First-principles data

Q: What does transition-state theory on optB88-vdW//r²SCAN+rVV10 give for Hf(NO3)4 adsorbed on a full inhibitor layer of bis(dimethylamino)dimethylsilane (bound by SiMe2(NMe2)2 + H* → SiC4H12N* + C2H7N; 2.1 per nm²), less one molecule per cell, on amorphous SiO2 with 4.1×10¹⁴ OH/cm² (surface cell area 1.45 nm²) (remark: not checked against measurements; one patch of a glass that a learned potential made; the reference layer relaxed to a lower form; the slab has a lower form; with estimated vibrations)?
A: The molecular desorption activation energy from the local Arrhenius slope at 250 °C is 0.99 eV, the base-10 logarithm of the rate constant for desorption of the intact molecule in s⁻¹ at 150 °C is 5.9, the base-10 logarithm of the rate constant for desorption of the intact molecule in s⁻¹ at 250 °C is 8.2 and the base-10 logarithm of the rate constant for desorption of the intact molecule in s⁻¹ at 350 °C is 9.7.